DFT results

- Sr₅Si₃ in I4/mcm, tetragonal: r²SCAN reflectance (450 nm) 48 %, reflectance (550 nm) 45 %, reflectance (633 nm) 41 %, reflectance (650 nm) 40 %
- CaY3Zr2N6 in C2/m: r²SCAN reflectance (450 nm) 24 %, reflectance (550 nm) 22 %, reflectance (633 nm) 15 %, reflectance (650 nm) 14 %
- RhZn2Al6 in P-62m: r²SCAN reflectance (450 nm) 71 %, reflectance (550 nm) 70 %, reflectance (633 nm) 68 %, reflectance (650 nm) 68 %
- Sr₂IrZn₃Ga₄ in P-4m2, tetragonal: r²SCAN reflectance (450 nm) 49 %, reflectance (550 nm) 57 %, reflectance (633 nm) 70 %, reflectance (650 nm) 71 %
- MnPtCr₂O₈ in Cmmm, orthorhombic: r²SCAN+U reflectance (450 nm) 26 %, reflectance (550 nm) 23 %, reflectance (633 nm) 20 %, reflectance (650 nm) 20 %
- Rh₂RuIrSe₈ in P2/m, monoclinic: r²SCAN reflectance (450 nm) 48 %, reflectance (550 nm) 46 %, reflectance (633 nm) 42 %, reflectance (650 nm) 42 %
- V₇Sn in I4/mmm, tetragonal: r²SCAN reflectance (450 nm) 51 %, reflectance (550 nm) 52 %, reflectance (633 nm) 54 %, reflectance (650 nm) 55 %
- NiPdCuSn in F-43m: r²SCAN reflectance (450 nm) 39 %, reflectance (550 nm) 51 %, reflectance (633 nm) 51 %, reflectance (650 nm) 52 %
- LaRuB4 in Pbam: r²SCAN reflectance (450 nm) 44 %, reflectance (550 nm) 45 %, reflectance (633 nm) 44 %, reflectance (650 nm) 44 %
- PrMgGa in P-62m: r²SCAN reflectance (450 nm) 52 %, reflectance (550 nm) 61 %, reflectance (633 nm) 61 %, reflectance (650 nm) 61 %
- RhPdB in Fdd2, orthorhombic: r²SCAN reflectance (450 nm) 48 %, reflectance (550 nm) 49 %, reflectance (633 nm) 52 %, reflectance (650 nm) 53 %
- NiCu₂Au₂ in C2/m, monoclinic: r²SCAN reflectance (450 nm) 57 %, reflectance (550 nm) 63 %, reflectance (633 nm) 66 %, reflectance (650 nm) 66 %
- Zr₂AgSn in P4/mmm, tetragonal: r²SCAN reflectance (450 nm) 43 %, reflectance (550 nm) 44 %, reflectance (633 nm) 45 %, reflectance (650 nm) 46 %
- Zr₃RhGa₅ in P-62m, hexagonal: r²SCAN reflectance (450 nm) 51 %, reflectance (550 nm) 53 %, reflectance (633 nm) 52 %, reflectance (650 nm) 52 %
- CaNi₂Si₂ in P4/nmm, tetragonal: r²SCAN reflectance (450 nm) 47 %, reflectance (550 nm) 56 %, reflectance (633 nm) 62 %, reflectance (650 nm) 62 %
- CrFe₃B₂ in Fmm2, orthorhombic: r²SCAN reflectance (450 nm) 57 %, reflectance (550 nm) 58 %, reflectance (633 nm) 56 %, reflectance (650 nm) 57 %
- Y3Ag2Zn4 in C2/m: r²SCAN reflectance (450 nm) 39 %, reflectance (550 nm) 64 %, reflectance (633 nm) 71 %, reflectance (650 nm) 72 %
- Pt2SnSi in Pmmn: r²SCAN reflectance (450 nm) 58 %, reflectance (550 nm) 56 %, reflectance (633 nm) 56 %, reflectance (650 nm) 56 %
- LaZn₂Si₂ in I4/mmm, tetragonal: r²SCAN reflectance (450 nm) 49 %, reflectance (550 nm) 51 %, reflectance (633 nm) 58 %, reflectance (650 nm) 59 %
- Hf₂V₃Ni in R-3m, rhombohedral: r²SCAN reflectance (450 nm) 51 %, reflectance (550 nm) 62 %, reflectance (633 nm) 65 %, reflectance (650 nm) 65 %
- MnRhPtGa in Pmmm, orthorhombic: r²SCAN reflectance (450 nm) 47 %, reflectance (550 nm) 50 %, reflectance (633 nm) 53 %, reflectance (650 nm) 54 %
- ZrCoPdZn in F-43m: r²SCAN reflectance (450 nm) 45 %, reflectance (550 nm) 53 %, reflectance (633 nm) 50 %, reflectance (650 nm) 50 %
- Zr₃Ni₂Ge₄ in C2/m, monoclinic: r²SCAN reflectance (450 nm) 47 %, reflectance (550 nm) 51 %, reflectance (633 nm) 52 %, reflectance (650 nm) 52 %
- La₂Mg₄RhPd in Amm2, orthorhombic: r²SCAN reflectance (450 nm) 54 %, reflectance (550 nm) 60 %, reflectance (633 nm) 58 %, reflectance (650 nm) 58 %